Computed values

Q: What does r²SCAN give for the recoil ejection of F from the surface of fluorinated monoclinic ZrO₂(1̄11) at a coverage of 18.0 F nm⁻² (1.33 nm² cell at 0 K, topmost F with 1 F-Zr bond to the surface, kick at 25° from the outward normal and a random open azimuth)?
A: The pre-recoil F–Zr bond distance between the kicked species and the surface is 1.90 Å, the q_Bader of the kicked F (before the kick) is -0.64 e and the average Bader charge on the bonded Zr neighbours prior to recoil is 2.77 e.